Q: What does r²SCAN give for an O atom (bonded to 2 Ga and 1 Zn; 3.91 Å from the defect) at interstitial H (charge -1; as H on metal; nearest metals In at 1.9 Å, In at 2.0 Å, Zn at 3.3 Å, Zn at 3.3 Å and Ga at 3.3 Å) in a-InGaZnO4 (remark: not checked against measurements; a learned potential made the glass; usually not the lowest form at this charge; without the cell's charged background, about 0.2 eV higher per unit of positive charge; with the core hole its sign may differ)?
A: The initial-state O 1s core-level binding energy shift relative to the O average in the defect-free film is 0.46 eV and the O 1s BE shift (initial state only, same atom, defective minus pristine) is -0.05 eV.